Computed values

At the HSE06 level, Co2Pt2NiAl5 (Amm2, No. 38) shows a magnetization M of 0.26 μB/atom. According to PBEsol, L10-ordered MnGa (uniaxially strained by +3% along [110], zero transverse strain) (remark: not the ground state) has a magnetization M of 0.00 μB/atom. According to PBEsol, Sr2RuAlO6 (Fm-3m, No. 225) (under biaxial strain of +2% in the (001) plane) (remark: not the ground state) has a magnetization M of 0.26 μB/atom. At the r2SCAN level, MnNi2In3 (P4/mmm, No. 123) (pressure: 3 GPa) shows a magnetization M of 0.00 μB/atom.